Simulation summary

Within ωB97M-V/SMD//B3LYP-D4, the cleavage of the Ge-H bond in GeH3-H by aqueous F⁻ (3 extra explicit H2O, [etchant] = 1 M, direct route, no adduct) (remark: this method missed its lab check; the change with temperature is unreliable; ωB97M-V's barriers for Ge and SiGe are far above those from measured etch rates) is found to have a Gibbs energy barrier at 80 °C (largest rise from the reactants or any minimum reached first) of 179.0 kJ/mol and a log10 of the Eyring rate per bond in s⁻¹ (80 °C, 1 mol/L of etchant) of -13.6.
the oxidation of the Ge–Si bond in the SiGe cluster model Ge(SiH3)2F-SiH3 by H2O2 in aqueous solution (3 additional explicit water molecules, 1 M etchant, stepwise oxidation) was studied in ωB97M-V/SMD//B3LYP-D4 (remark: this method missed its lab check; the change with temperature is unreliable; ωB97M-V's barriers for Ge and SiGe are far above those from measured etch rates), where its Gibbs energy barrier at 80 °C (largest rise from the reactants or any minimum reached first) equals 114.6 kJ/mol and its log10 of the Eyring rate per bond in s⁻¹ (80 °C, 1 mol/L of etchant) equals -4.1.
the aqueous cleavage of the Si-O bond of Si(OSiH3)3-OH (a cluster model of SiO2) by HF2⁻ with NH4⁺ (3 further explicit waters, etchant at 1 mol/L, its parts already together, associative path) was studied in ωB97M-V/SMD//B3LYP-D4 (remark: this method missed its lab check; the change with temperature is unreliable), where its Gibbs energy barrier at 80 °C (largest rise from the reactants or any minimum reached first) equals 60.6 kJ/mol and its log10 of the Eyring rate per bond in s⁻¹ (80 °C, 1 mol/L of preassociated etchant) equals 3.9.
the aqueous oxidation of the Si-H bond of Si(OSiH3)3-H (a cluster model of silicon's native oxide) by H2O2 with HF (nonconcerted oxidation, 3 additional explicit H₂O, 1 M preformed etchant complex) was studied in ωB97M-V/SMD//B3LYP-D4 (remark: this method missed its lab check; the change with temperature is unreliable), where its Gibbs energy barrier at 80 °C (largest rise from the reactants or any minimum reached first) equals 141.3 kJ/mol and its log10 of the Eyring rate per bond in s⁻¹ (80 °C, 1 mol/L of preassociated etchant) equals -8.0.
the aqueous cleavage of the Ge-Si bond of GeH(SiH3)2-SiH3 (a cluster model of SiGe) by water (3 further explicit waters, in pure water, direct path with no adduct) was studied in ωB97M-V/SMD//B3LYP-D4 (remark: this method missed its lab check; the change with temperature is unreliable; ωB97M-V's barriers for Ge and SiGe are far above those from measured etch rates), where its Gibbs energy barrier at 80 °C (largest rise from the reactants or any minimum reached first) equals 209.5 kJ/mol, its log10 of the Eyring rate per bond in s⁻¹ (80 °C, in pure water) equals -18.1, its Gibbs energy barrier at 160 °C (largest rise from the reactants or any minimum reached first) equals 221.9 kJ/mol and its log10 of the Eyring rate per bond in s⁻¹ (160 °C, in pure water) equals -13.8.
Si–O bond scission in aqueous Si(OH)2F-OSiH3, a molecular model of SiO2, by H2O with the aid of HF (3 extra explicit H2O, [etchant] = 1 M, associative pathway) was studied in ωB97M-V/SMD//B3LYP-D4 (remark: this method missed its lab check; the change with temperature is unreliable), where its Gibbs energy barrier at 80 °C (largest rise from the reactants or any minimum reached first) equals 79.1 kJ/mol and its log10 of the Eyring rate per bond in s⁻¹ (80 °C, 1 mol/L of etchant) equals 1.2.
water-induced Si–Cl scission in SiCl(OH)2-Cl under aqueous conditions (associative route in pure H₂O, 3 explicit waters in addition to the reactants) was studied in ωB97M-V/SMD//B3LYP-D4 (remark: this method missed its lab check; the change with temperature is unreliable), where its Gibbs energy barrier at 80 °C (largest rise from the reactants or any minimum reached first) equals 42.5 kJ/mol, its log10 of the Eyring rate per bond in s⁻¹ (80 °C, in pure water) equals 6.6, its Gibbs energy barrier at 160 °C (largest rise from the reactants or any minimum reached first) equals 55.3 kJ/mol and its log10 of the Eyring rate per bond in s⁻¹ (160 °C, in pure water) equals 6.3.
Si-H bond oxidation by HO2⁻ in water (Si cluster model SiH(SiH3)2-H) (3 additional explicit water molecules, 1 M etchant, stepwise oxidation) was studied in ωB97M-V/SMD//B3LYP-D4 (remark: this method missed its lab check; the change with temperature is unreliable; probably too high, as this functional overestimates saddles with a long O-O bond), where its Gibbs energy barrier at 80 °C (largest rise from the reactants or any minimum reached first) equals 94.7 kJ/mol and its log10 of the Eyring rate per bond in s⁻¹ (80 °C, 1 mol/L of etchant) equals -1.1.
the aqueous oxidation of the Si-H bond of Si-H on the dimer of a nine-atom cage cut from Si(100) and capped with H (a cluster model of silicon) by HO2⁻ (3 further explicit waters, etchant at 1 mol/L, multistep oxidation) was studied in ωB97M-V/SMD//B3LYP-D4 (remark: this method missed its lab check; the change with temperature is unreliable; probably too high, as this functional overestimates saddles with a long O-O bond), where its Gibbs energy barrier at 80 °C (largest rise from the reactants or any minimum reached first) equals 97.7 kJ/mol and its log10 of the Eyring rate per bond in s⁻¹ (80 °C, 1 mol/L of etchant) equals -1.6.
Within ωB97M-V/SMD//B3LYP-D4, Si–O bond scission in aqueous Si(OSiH3)(OH)2-OSiH3, a molecular model of SiO2, by H2O with the aid of H2SO4 (3 more waters included explicitly, 1 mol dm⁻³ etchant with its components already associated, proceeds associatively) (remark: this method missed its lab check; the change with temperature is unreliable) is found to have a Gibbs energy barrier at 80 °C (largest rise from the reactants or any minimum reached first) of 84.4 kJ/mol, a log10 of the Eyring rate per bond in s⁻¹ (80 °C, 1 mol/L of preassociated etchant) of 0.4, a Gibbs energy barrier at 160 °C (largest rise from the reactants or any minimum reached first) of 101.2 kJ/mol and a log10 of the Eyring rate per bond in s⁻¹ (160 °C, 1 mol/L of preassociated etchant) of 0.7.
the wet-etch step in which HF in water breaks the Si-O bond of the SiO2 cluster model Si(OH)3-OSiH3 (no further explicit waters, etchant at 1 mol/L, associative path) was studied in ωB97M-V/SMD//B3LYP-D4 (remark: this method missed its lab check; the change with temperature is unreliable), where its Gibbs energy barrier at 80 °C (largest rise from the reactants or any minimum reached first) equals 103.2 kJ/mol and its log10 of the Eyring rate per bond in s⁻¹ (80 °C, 1 mol/L of etchant) equals -2.4.
the wet-etch step in which NH3 in water breaks the Si-O bond of the SiO2 cluster model Si(OSiH3)2(OH)-OSiH3 (3 extra explicit H2O, [etchant] = 1 M, associative pathway) was studied in ωB97M-V/SMD//B3LYP-D4 (remark: this method missed its lab check; the change with temperature is unreliable), where its Gibbs energy barrier at 80 °C (largest rise from the reactants or any minimum reached first) equals 127.7 kJ/mol and its log10 of the Eyring rate per bond in s⁻¹ (80 °C, 1 mol/L of etchant) equals -6.0.
Within ωB97M-V/SMD//B3LYP-D4, Si–H bond cleavage in the silicon cluster model Si(SiH3)(OH)2-H by HF2⁻ in aqueous solution (3 extra explicit H2O, [etchant] = 1 M, associative pathway) (remark: this method missed its lab check; the change with temperature is unreliable) is found to have a Gibbs energy barrier at 80 °C (largest rise from the reactants or any minimum reached first) of 59.6 kJ/mol and a log10 of the Eyring rate per bond in s⁻¹ (80 °C, 1 mol/L of etchant) of 4.1.
Within ωB97M-V/SMD//B3LYP-D4, Si–N bond rupture upon H3PO4 attack on the silicon nitride model compound Si(NHSiH3)F2-NHSiH3 in aqueous media (3 extra explicit H2O, [etchant] = 1 M, associative pathway) (remark: this method missed its lab check; the change with temperature is unreliable; ωB97M-V's Si-N barriers are far below those from measured etch rates) is found to have a Gibbs energy barrier at 80 °C (largest rise from the reactants or any minimum reached first) of 47.6 kJ/mol, a log10 of the Eyring rate per bond in s⁻¹ (80 °C, 1 mol/L of etchant) of 5.8, a Gibbs energy barrier at 160 °C (largest rise from the reactants or any minimum reached first) of 65.2 kJ/mol and a log10 of the Eyring rate per bond in s⁻¹ (160 °C, 1 mol/L of etchant) of 5.1.
Within ωB97M-V/SMD//B3LYP-D4, Si-Ge bond oxidation in an aqueous medium with HO2⁻ as the oxidant (SiGe represented by a SiH3-GeH3 cluster) (3 additional explicit water molecules, 1 M etchant, stepwise oxidation) (remark: this method missed its lab check; the change with temperature is unreliable; ωB97M-V's barriers for Ge and SiGe are far above those from measured etch rates) is found to have a Gibbs energy barrier at 80 °C (largest rise from the reactants or any minimum reached first) of 57.2 kJ/mol and a log10 of the Eyring rate per bond in s⁻¹ (80 °C, 1 mol/L of etchant) of 4.4.
Within ωB97M-V/SMD//B3LYP-D4, silicon–carbon bond scission by the HF2⁻ ion in water for SiC or SiCO modeled as the cluster Si(OH)2F-CH2SiH3 (3 extra explicit H2O, [etchant] = 1 M, associative pathway) (remark: this method missed its lab check; the change with temperature is unreliable) is found to have a Gibbs energy barrier at 80 °C (largest rise from the reactants or any minimum reached first) of 145.0 kJ/mol and a log10 of the Eyring rate per bond in s⁻¹ (80 °C, 1 mol/L of etchant) of -8.6.
Within ωB97M-V/SMD//B3LYP-D4, Si–O scission in Si(OH)3-OH by NH2O⁻(aq) (3 extra explicit H2O, [etchant] = 1 M, associative pathway) (remark: this method missed its lab check; the change with temperature is unreliable) is found to have a Gibbs energy barrier at 80 °C (largest rise from the reactants or any minimum reached first) of 71.5 kJ/mol and a log10 of the Eyring rate per bond in s⁻¹ (80 °C, 1 mol/L of etchant) of 2.3.
Within ωB97M-V/SMD//B3LYP-D4, attack by H2O2, with retention of its O–O bond, that ruptures the Ga–O bond of a GaF2(H2O)-OGa(OH)2(H2O) cluster representing Ga2O3 in aqueous medium (pathway with the entering group first bound to the metal, at 1 M etchant with 3 more explicit waters) (remark: this method missed its lab check; the change with temperature is unreliable; the metal has fewer neighbors than in many solids, so may react far more easily than its film; the metal may hold too few waters; ωB97M-V's barriers on metals are below measured ones; forms with a further bridge, which can be much lower, were left out) is found to have a Gibbs energy barrier at 80 °C (largest rise from the reactants or any minimum reached first) of 50.3 kJ/mol and a log10 of the Eyring rate per bond in s⁻¹ (80 °C, 1 mol/L of etchant) of 5.4.
Within ωB97M-V/SMD//B3LYP-D4, the wet-etch step in which H2SO4 in water breaks the In-O bond of the In2O3 cluster model In(OH)2(H2O)-OIn(OH)2(H2O) (extra explicit H2O: 3, etchant: 1 mol/L, preassociated, pathway: metal binds incoming ligand first) (remark: this method missed its lab check; the change with temperature is unreliable; the metal has fewer neighbors than in many solids, so may react far more easily than its film; the metal may hold too few waters; ωB97M-V's barriers on metals are below measured ones; forms with a further bridge, which can be much lower, were left out) is found to have a Gibbs energy barrier at 80 °C (largest rise from the reactants or any minimum reached first) of 61.9 kJ/mol, a log10 of the Eyring rate per bond in s⁻¹ (80 °C, 1 mol/L of preassociated etchant) of 3.7, a Gibbs energy barrier at 160 °C (largest rise from the reactants or any minimum reached first) of 63.7 kJ/mol and a log10 of the Eyring rate per bond in s⁻¹ (160 °C, 1 mol/L of preassociated etchant) of 5.3.
the aqueous-phase Ge–Ge cleavage reaction of GeH(GeH3)(OH)-GeH3 (a cluster model for Ge) with HF (3 extra explicit H2O, [etchant] = 1 M, direct route, no adduct) was studied in ωB97M-V/SMD//B3LYP-D4 (remark: this method missed its lab check; the change with temperature is unreliable; ωB97M-V's barriers for Ge and SiGe are far above those from measured etch rates), where its Gibbs energy barrier at 80 °C (largest rise from the reactants or any minimum reached first) equals 143.6 kJ/mol and its log10 of the Eyring rate per bond in s⁻¹ (80 °C, 1 mol/L of etchant) equals -8.4.
the wet-chemical oxidation of SiGe by aqueous peracetic acid as modeled at the Ge-H bond of the GeH(SiH3)F-H cluster (3 additional explicit water molecules, 1 M etchant, stepwise oxidation) was studied in ωB97M-V/SMD//B3LYP-D4 (remark: this method missed its lab check; the change with temperature is unreliable; B3LYP-D4 and ωB97M-V disagree, so the saddle may be misplaced; probably too high, as this functional overestimates saddles with a long O-O bond; ωB97M-V's barriers for Ge and SiGe are far above those from measured etch rates), where its Gibbs energy barrier at 80 °C (largest rise from the reactants or any minimum reached first) equals 139.0 kJ/mol and its log10 of the Eyring rate per bond in s⁻¹ (80 °C, 1 mol/L of etchant) equals -7.7.
the aqueous Si-Si cleavage reaction between H3PO4 and the SiH(SiH3)(OH)-SiH3 cluster model of silicon (3 extra explicit H2O, [etchant] = 1 M, direct route, no adduct) was studied in ωB97M-V/SMD//B3LYP-D4 (remark: this method missed its lab check; the change with temperature is unreliable), where its Gibbs energy barrier at 80 °C (largest rise from the reactants or any minimum reached first) equals 119.4 kJ/mol, its log10 of the Eyring rate per bond in s⁻¹ (80 °C, 1 mol/L of etchant) equals -4.8, its Gibbs energy barrier at 160 °C (largest rise from the reactants or any minimum reached first) equals 136.6 kJ/mol and its log10 of the Eyring rate per bond in s⁻¹ (160 °C, 1 mol/L of etchant) equals -3.5.
Within ωB97M-V/SMD//B3LYP-D4, the aqueous cleavage of the Ge-Si bond of Ge(OSiH3)(SiH3)2-SiH3 (a cluster model of SiGe under its native oxide) by F⁻ (3 extra explicit H2O, [etchant] = 1 M, associative pathway) (remark: this method missed its lab check; the change with temperature is unreliable; ωB97M-V's barriers for Ge and SiGe are far above those from measured etch rates) is found to have a Gibbs energy barrier at 80 °C (largest rise from the reactants or any minimum reached first) of 155.9 kJ/mol and a log10 of the Eyring rate per bond in s⁻¹ (80 °C, 1 mol/L of etchant) of -10.2.
Within ωB97M-V/SMD//B3LYP-D4, the aqueous Si(OH)3-OB(OH)2 + H2O reaction (Si-O cleavage, borosilicate glass cluster model) (associative route in pure H₂O, 3 explicit waters in addition to the reactants) (remark: this method missed its lab check; the change with temperature is unreliable) is found to have a Gibbs energy barrier at 80 °C (largest rise from the reactants or any minimum reached first) of 89.3 kJ/mol, a log10 of the Eyring rate per bond in s⁻¹ (80 °C, in pure water) of -0.3, a Gibbs energy barrier at 160 °C (largest rise from the reactants or any minimum reached first) of 106.2 kJ/mol and a log10 of the Eyring rate per bond in s⁻¹ (160 °C, in pure water) of 0.1.
the aqueous cleavage of the Ga-N bond of GaCl2(H2O)-NH2 (a cluster model of GaN) by acid hydrolysis with H3O⁺ (3 further explicit waters, etchant at 1 mol/L, hydrolysis) was studied in ωB97M-V/SMD//B3LYP-D4 (remark: this method missed its lab check; the change with temperature is unreliable; the metal has fewer neighbors than in many solids, so may react far more easily than its film; the metal may hold too few waters; ωB97M-V's barriers on metals are below measured ones), where its Gibbs energy barrier at 80 °C (largest rise from the reactants or any minimum reached first) equals 67.7 kJ/mol, its log10 of the Eyring rate per bond in s⁻¹ (80 °C, 1 mol/L of etchant) equals 2.9, its Gibbs energy barrier at 160 °C (largest rise from the reactants or any minimum reached first) equals 82.6 kJ/mol and its log10 of the Eyring rate per bond in s⁻¹ (160 °C, 1 mol/L of etchant) equals 3.0.
the aqueous cleavage of the Hf-O bond of Hf(OH)3-OHf(OH)3 (a cluster model of HfO2) by water (3 further explicit waters, in pure water, hydrolysis) was studied in ωB97M-V/SMD//B3LYP-D4 (remark: this method missed its lab check; the change with temperature is unreliable; the metal has fewer neighbors than in many solids, so may react far more easily than its film; the metal may hold too few waters; ωB97M-V's barriers on metals are below measured ones; forms with a further bridge, which can be much lower, were left out), where its Gibbs energy barrier at 80 °C (largest rise from the reactants or any minimum reached first) equals 67.2 kJ/mol, its log10 of the Eyring rate per bond in s⁻¹ (80 °C, in pure water) equals 2.9, its Gibbs energy barrier at 160 °C (largest rise from the reactants or any minimum reached first) equals 69.3 kJ/mol and its log10 of the Eyring rate per bond in s⁻¹ (160 °C, in pure water) equals 4.6.
hydrolytic Si–O cleavage facilitated by aqueous ethylenediamine in a Si(OH)3-OSi(OH)3 cluster representing SiO2 (3 extra explicit H2O, [etchant] = 1 M, associative pathway) was studied in ωB97M-V/SMD//B3LYP-D4 (remark: this method missed its lab check; the change with temperature is unreliable), where its Gibbs energy barrier at 80 °C (largest rise from the reactants or any minimum reached first) equals 53.2 kJ/mol and its log10 of the Eyring rate per bond in s⁻¹ (80 °C, 1 mol/L of etchant) equals 5.0.
Within ωB97M-V/SMD//B3LYP-D4, Si-Si scission by HF2⁻(aq) (Si model cluster: Si(SiH3)2(OH)-SiH3) (2 extra explicit H2O, [etchant] = 1 M, associative pathway) (remark: this method missed its lab check; the change with temperature is unreliable) is found to have a Gibbs energy barrier at 80 °C (largest rise from the reactants or any minimum reached first) of 82.4 kJ/mol and a log10 of the Eyring rate per bond in s⁻¹ (80 °C, 1 mol/L of etchant) of 0.7.
the In-N hydrolysis step in acidic wet etching of InN (modeled by the In(OH)2(H2O)-NH2 cluster) with aqueous H3O⁺ (explicit solvation by 3 extra waters, 1 molar etchant, hydrolytic mechanism) was studied in ωB97M-V/SMD//B3LYP-D4 (remark: this method missed its lab check; the change with temperature is unreliable; the metal has fewer neighbors than in many solids, so may react far more easily than its film; the metal may hold too few waters; ωB97M-V's barriers on metals are below measured ones), where its Gibbs energy barrier at 80 °C (largest rise from the reactants or any minimum reached first) equals 47.4 kJ/mol, its log10 of the Eyring rate per bond in s⁻¹ (80 °C, 1 mol/L of etchant) equals 5.9, its Gibbs energy barrier at 160 °C (largest rise from the reactants or any minimum reached first) equals 47.3 kJ/mol and its log10 of the Eyring rate per bond in s⁻¹ (160 °C, 1 mol/L of etchant) equals 7.2.
cleavage of the Si–O bond in Si(CH3)2(OH)-OSi(OH)3, a molecular model of low-k organosilicate glass, by aqueous H3PO4 (3 extra explicit H2O, [etchant] = 1 M, direct route, no adduct) was studied in ωB97M-V/SMD//B3LYP-D4 (remark: this method missed its lab check; the change with temperature is unreliable), where its Gibbs energy barrier at 80 °C (largest rise from the reactants or any minimum reached first) equals 106.3 kJ/mol, its log10 of the Eyring rate per bond in s⁻¹ (80 °C, 1 mol/L of etchant) equals -2.9, its Gibbs energy barrier at 160 °C (largest rise from the reactants or any minimum reached first) equals 123.4 kJ/mol and its log10 of the Eyring rate per bond in s⁻¹ (160 °C, 1 mol/L of etchant) equals -1.9.
Within ωB97M-V/SMD//B3LYP-D4, Si-Ge bond oxidation in an aqueous medium with ClO⁻ as the oxidant (SiGe represented by a SiH2(GeH3)-GeH3 cluster) (3 additional explicit water molecules, 1 M etchant, stepwise oxidation) (remark: this method missed its lab check; the change with temperature is unreliable; ωB97M-V's barriers for Ge and SiGe are far above those from measured etch rates) is found to have a Gibbs energy barrier at 80 °C (largest rise from the reactants or any minimum reached first) of 70.2 kJ/mol and a log10 of the Eyring rate per bond in s⁻¹ (80 °C, 1 mol/L of etchant) of 2.5.
the aqueous cleavage of the Ge-Ge bond of Ge(SiH3)2(OH)-GeH3 (a cluster model of SiGe) by water (3 further explicit waters, in pure water, associative path) was studied in ωB97M-V/SMD//B3LYP-D4 (remark: this method missed its lab check; the change with temperature is unreliable; ωB97M-V's barriers for Ge and SiGe are far above those from measured etch rates), where its Gibbs energy barrier at 80 °C (largest rise from the reactants or any minimum reached first) equals 154.8 kJ/mol, its log10 of the Eyring rate per bond in s⁻¹ (80 °C, in pure water) equals -10.0, its Gibbs energy barrier at 160 °C (largest rise from the reactants or any minimum reached first) equals 168.9 kJ/mol and its log10 of the Eyring rate per bond in s⁻¹ (160 °C, in pure water) equals -7.4.